Calculated properties

When Fe2CrCSn (P4/mmm, No. 123) is calculated with LDA, the density of states within about 0.4 eV of the Fermi energy is 0.975 states/eV per atom, the spin polarisation near the Fermi level is -19.36 % and the maximum site-projected spin moment is 1.199 μ_B. We ran MACE-MPA-0 (machine-learned potential) on Pt substituting for Mo in A15 Mo3Sn (Pm-3n) (1 in 24) and found that its substitutional energy is 0.57 eV.